DFT results

We ran r2SCAN on WTeO6 [P-3] and found that its volume is 12.1 Å^3/atom.
We ran r2SCAN on SrMgNiPdSi2 [Cm] and found that its volume is 18.5 Å^3/atom.